Relaxed structures from a DFT study of Mg on Si's site next to N on C's site in SiC (P63mc); 4H polytype, on the hexagonal site of C and the quasi-cubic site of Si

They can include metastable forms, forms that only their symmetry keeps from distorting, and reference structures, such as a clean host or a free molecule. Many lattices were held, and may come from another functional. Learned potentials proposed many of the starting structures, and made any amorphous part.

A supercell with the defect (79 C, 1 Mg, 1 N and 79 Si atoms, charge +1, net moment 2 μB), relaxed in HSE06:
160
Lattice="-6.1558 10.6622 0 7.6948 -2.6655 -10.0772 -12.3116 -5.3311 0" pbc="T T T"
Si -4.617 -7.984 -10.073
Si -3.084 -5.328 -10.076
Si -0.018 -5.322 -10.076
Si -7.676 -2.668 -10.075
Si -4.625 -2.677 -10.073
Si -1.54 -2.665 -10.075
Si 1.544 -2.665 -10.075
Si -3.103 -0.024 -10.063
Si 0.033 -0.026 -10.062
Si 6.153 -0.008 -10.076
Si 1.582 2.653 -10.065
Si 0.013 5.359 -10.063
C -6.155 -5.334 -8.185
C -3.079 -5.328 -8.185
C -7.687 -2.665 -8.187
C -4.617 -2.668 -8.184
C -1.539 -2.664 -8.185
C 1.542 -2.669 -8.188
C 4.618 -2.671 -8.191
C -9.231 0.001 -8.189
C -6.152 0.004 -8.192
C -3.082 -0.005 -8.183
C 0.01 -0.006 -8.181
C 3.083 -0.002 -8.187
C -10.771 2.67 -8.184
C -7.696 2.67 -8.187
C -4.604 2.677 -8.219
C 1.552 2.663 -8.181
C -6.159 5.333 -8.187
C -3.079 5.313 -8.216
C 0.006 5.336 -8.182
C -1.523 2.658 -8.01
Si -4.616 -6.216 -7.553
Si -6.156 -3.557 -7.555
Si -3.079 -3.555 -7.553
Si 0 -3.553 -7.558
Si -7.693 -0.887 -7.56
Si -4.622 -0.894 -7.554
Si -1.536 -0.89 -7.556
Si 1.547 -0.895 -7.552
Si 4.618 -0.892 -7.558
Si -9.234 1.777 -7.558
Si -6.155 1.781 -7.571
Si 3.089 1.774 -7.553
Si -7.701 4.447 -7.553
Si -4.621 4.444 -7.562
Si 1.546 4.442 -7.555
Si -1.532 4.454 -7.55
Si -3.077 7.103 -7.566
Si 0.003 7.113 -7.555
Si -3.087 1.767 -7.55
Si 0.023 1.765 -7.54
C -7.697 -6.223 -5.661
C -9.231 -3.556 -5.66
C -6.159 -3.555 -5.66
C -3.082 -3.554 -5.653
C -10.773 -0.89 -5.66
C -7.695 -0.886 -5.664
C -4.62 -0.89 -5.661
C -1.539 -0.886 -5.662
C 1.54 -0.893 -5.66
C -12.314 1.777 -5.663
C -9.235 1.778 -5.664
C -6.152 1.781 -5.676
C -3.087 1.771 -5.652
C -10.775 4.446 -5.652
C -7.704 4.449 -5.651
C -4.616 4.44 -5.668
C -1.539 4.45 -5.651
C -6.157 7.108 -5.664
C -3.08 7.102 -5.67
C 0.013 1.769 -5.641
Si -7.692 2.666 -5.051
Si -6.162 -5.33 -5.043
Si -10.765 -2.666 -5.033
Si -7.696 -2.663 -5.042
Si -4.622 -2.664 -5.042
Si -1.537 -2.662 -5.047
Si -12.308 0.003 -5.037
Si -9.233 0.002 -5.041
Si -6.157 0.004 -5.046
Si -3.08 -0.004 -5.037
Si 0.005 -0.005 -5.034
Si 3.077 -0.001 -5.04
Si -10.775 2.664 -5.048
Si -4.619 2.666 -5.038
Si -1.536 2.663 -5.046
Si -9.242 5.338 -5.024
Si -6.153 5.331 -5.047
Si -3.079 5.332 -5.037
Si -4.616 7.994 -5.041
Si -1.541 7.994 -5.042
C -9.241 -5.332 -3.15
C -7.701 -2.661 -3.151
C -6.157 0.006 -3.156
C -13.853 2.665 -3.15
C -10.782 2.661 -3.16
C -7.686 2.664 -3.163
C -4.614 2.664 -3.151
C -1.539 2.662 -3.152
C -6.146 5.324 -3.16
C -7.694 8.004 -3.159
C -10.772 -2.664 -3.145
C -4.626 -2.659 -3.145
C -12.312 -0.002 -3.149
C -9.235 0.003 -3.149
C -3.079 -0.004 -3.148
C -0.001 -0.002 -3.147
C -12.326 5.334 -3.145
C -9.255 5.343 -3.084
C -3.075 5.329 -3.149
C -4.617 7.994 -3.149
Si -10.777 -4.44 -2.519
Si -7.715 -4.435 -2.525
Si -12.313 -1.78 -2.52
Si -9.238 -1.772 -2.519
Si -6.169 -1.764 -2.526
Si -3.076 -1.778 -2.528
Si -13.848 0.888 -2.521
Si -10.775 0.885 -2.523
Si -7.694 0.889 -2.524
Si -4.616 0.889 -2.522
Si -1.539 0.887 -2.521
Si -9.232 3.524 -2.543
Si -15.391 3.555 -2.521
Si -12.314 3.553 -2.53
Si -6.15 3.552 -2.525
Si -3.073 3.552 -2.521
Si -10.824 6.248 -2.529
Si -7.665 6.232 -2.537
Si -4.61 6.219 -2.52
Si -6.151 8.887 -2.52
C -9.226 3.326 -0.687
N -10.971 6.33 -0.708
C -7.493 6.323 -0.683
C -10.777 -4.436 -0.623
C -12.316 -1.783 -0.623
C -9.242 -1.772 -0.622
C -6.174 -1.765 -0.629
C -13.837 0.898 -0.625
C -10.782 0.873 -0.626
C -7.685 0.869 -0.626
C -4.613 0.884 -0.625
C -1.544 0.88 -0.623
C -6.144 3.549 -0.625
C -15.386 3.56 -0.624
C -12.296 3.584 -0.632
C -3.071 3.554 -0.623
C -13.878 6.231 -0.628
C -4.583 6.22 -0.625
C -9.248 8.856 -0.629
C -6.142 8.904 -0.624
Mg -9.291 5.366 -0.076
Si -3.083 -0.009 -0.002
Si -16.922 2.665 0
Si -13.849 2.674 -0.003
Si -4.605 2.66 0
Si -15.407 5.334 0
Si -12.357 5.358 -0.024
Si -10.814 8.016 -0.022
